| Compound | Symmetry | System | Method | Remark | Work function [eV] |
|---|---|---|---|---|---|
| (1 0 0) SiTi surface | #65 | 10.9-Å-thick slab | GGA-PBEsol | - | 3.9 |
| 1T-Se<sub>2</sub>Ti | - | two-dimensional (2D) nanosheet, 4-layer | rev-vdW-DF2 | - | 5.5 |
| PtPdGeSi | Pmn21 | (100) surface, 7.1 Å film | PW91 | - | 4.7 |
| (10-10) NiAs-type CrSe surface | - | 6.5-Å-thick slab | GGA-PBE | not the ground state | 4.6 |
| (0 0 1) ordered Hf<sub>0.5</sub>Zr<sub>0.5</sub>Si surface | #14 | 12.2-Å-thick slab | GGA-PBEsol | - | 3.2 |
| Ni3Fe | I4/mmm | (100) surface, 3.5 Å film | GGA-PBEsol | - | 4.5 |
| (0 0 1) GaMn surface | #198 | 9.4-Å-thick slab | GGA-PBEsol | - | 4.3 |
| FeTi2S4 | C2/m | (110) surface, 9.5 Å film | LDA | doubtful | 5.0 |